| Formula | Space group | System | Method | Result |
|---|---|---|---|---|
| AcRhSi3 | Cmcm | (110) surface | r2SCAN | surface energy 0.97 J/m² |
| Au14Ba13Sb14 | P-3 | (01-11) surface | r2SCAN | surface energy 0.56 J/m² |
| CaGeNi | P4/nmm | - | r2SCAN | net magnetic moment 0.00 μB per atom |
| Mo4N7V2 | P63/mcm | - | r2SCAN | shear modulus 223 GPa; Young's modulus 543 GPa |
| AlFe2V | F-43m | - | r2SCAN | net magnetic moment 0.80 μB per atom |
| CsF4Sc | Ama2 | - | HSE06 | computed band gap 8.92 eV |
| LiSiY | P4/nmm | - | vdW-DF-cx | density 3.49 g/cm³; energy above competing phases 43 meV/atom; states at Fermi level 0.28 per eV per atom |
| AgBaCdF3S3Sr2 | P-4m2 | - | G₀W₀@r2SCAN (with r2SCAN's spin-orbit coupling added) | computed least direct gap by G0W0 with spin-orbit coupling 2.86 eV; computed excess of the least direct gap over the band gap by G0W0 with spin-orbit coupling 0.00 eV |
| IrPd12Pt12Cu7 | P4/mmm | - | r2SCAN | net magnetic moment 0.00 μB per atom |
| Li10Lu10O19 | P2 | - | r2SCAN | volume 12.2 Å³ per atom |
| In2PdRh | Fm-3m | - | r2SCAN | formation energy -0.51 eV per atom |
| Al4Hf6N13Na2Rb | P-3m1 | - | r2SCAN+rVV10 | bulk modulus 161 GPa |
| InN5Zr4 | R-3m | - | r2SCAN | computed band gap 0.00 eV |
| Mg2S3Sb2Sr4 | P-3m1 | neutral point defect V_S | r2SCAN+rVV10 | change of the net moment by a vacancy 0.00 μB |
| KLi2NbS4 | I-42m | - | r2SCAN+rVV10 | mean electron effective mass 1.82 electron masses |
| GeNaS3Y3 | I4132 | - | r2SCAN | volume 23.0 Å³ per atom |
| Co2DyGa | Pmma | - | r2SCAN | density 8.92 g/cm³; energy above competing phases 18 meV/atom; states at Fermi level 0.63 per eV per atom |
| N2OSrZr2 | P-3m1 | (01-11) surface | r2SCAN | surface energy 1.16 J/m² |
| Nb2Se9 | P-1 | - | the study of doping limits (r2SCAN+rVV10, against HSE06's band edges) | p-type doping limit above the valence-band top -0.04 eV |
| C19Hf26Mo4N13Nb2 | P4/mmm | - | r2SCAN, harmonic | lowest optical phonon at Γ (negative if imaginary) by r2SCAN 93 cm⁻¹; highest phonon at Γ without the LO shift by r2SCAN 739 cm⁻¹; lowest phonon among the waves that double the cell (negative if imaginary) by r2SCAN 62 cm⁻¹; most imaginary phonon (negative, or 0 if there is none) by r2SCAN 0 cm⁻¹; top of the phonon spectrum by r2SCAN 739 cm⁻¹; mean phonon frequency by r2SCAN 359 cm⁻¹ |
| C6In4Zr9 | R-3m | (0001) surface, slab: large | r2SCAN | adsorption energy of CO by r2SCAN -0.10 eV |
| As2Ga8In4O23 | P321 | - | r2SCAN+rVV10 | density 6.15 g/cm³; energy above competing phases 109 meV/atom; cohesive energy 4.73 eV/atom |
| HfGe2 (hafnium digermanide) | Fddd | - | r2SCAN | mean energy of a set of vacancies 1.91 eV |
| Mo2O37Zr34 | Amm2 | neutral point defect V_O, O-rich limit | r2SCAN | formation energy 3.70 eV |